{"compound": "(001)Si/Si₄O₅N₂ structure", "system": "Si atom (bonded to 4 O at 1.59 to 1.77 Å; 1.7 Å from the defect's centre; 3.4 Å into the amorphous Si4O5N2 from the interface) at an N vacancy (charge +1; 3.7 Å into the amorphous Si4O5N2 from the interface) in a stack", "method": "PBEsol ΔSCF on HSE06 geometries", "remark": "atoms' shifts narrowly missed their lab check; one small model of the interface; atoms move off their sites; the frozen core made Si's shifts 12% too large in test molecules", "ΔEB(Si 2p) relative to the same atom in the defect-free system [eV]": 1.58, "initial-state term of ΔEB(Si 2p) relative to the same atom in the defect-free model [eV]": 1.57, "Si 2p chemical shift due to final-state effects, relative to the same atom in the defect-free system [eV]": 0.01}
{"compound": "amorphous In-Zn oxide (In:Zn = 1:3)", "system": "O atom (bonded to 2 In and 2 Zn; 3.23 Å from the defect) at interstitial H (charge -1; as a hydroxyl; nearest metals Zn at 2.4 Å, Zn at 2.4 Å, In at 2.5 Å, In at 2.6 Å and Zn at 3.4 Å)", "method": "r2SCAN", "remark": "such values missed their lab check; a learned potential made the glass; it may ionize in a larger cell; metals trap two of the electrons, and in HSE06 such forms are almost never as stable as charge +1", "¹⁷O quadrupolar coupling constant C_Q [MHz]": -1.43, "EFG asymmetry parameter η": 0.69}